Calculated properties

CrN2W (P63/mmc, #194) was studied in WC (remark: doubtful), where its mean density of states in a window of roughly ±0.4 eV centred on E_F equals 0.630 states/eV per atom.

Pb7C4Ge3 (R3m) (at 3 GPa) was studied in AM05, where its mean density of states in a window of roughly ±0.4 eV centred on E_F equals 0.371 states/eV per atom.

NbPt3S4Se4 (P2/m) was studied in r2SCAN, where its mean density of states in a window of roughly ±0.4 eV centred on E_F equals 0.294 states/eV per atom.

C5Ge3Si7Sn (Pm, #6) (+0.75% equibiaxial strain in (010)) was studied in PBEsol, where its mean density of states in a window of roughly ±0.4 eV centred on E_F equals 0.201 states/eV per atom, its E_strain equals 1.270 meV per atom and its ⟨σ_∥⟩ (tension positive) equals 2.044 GPa.